bixbyite indium sesquioxide, O–Si complex (O_i–Si_In) by HSE06 → trap level E_t − E_v (3+/2+) 0.33 eV, trap depth E_c − E_t (3+/2+) 2.27 eV, trap level E_t − E_v (2+/+) 0.65 eV, trap depth E_c − E_t (2+/+) 1.95 eV, trap level E_t − E_v (+/-) 2.23 eV, trap depth E_c − E_t (+/-) 0.37 eV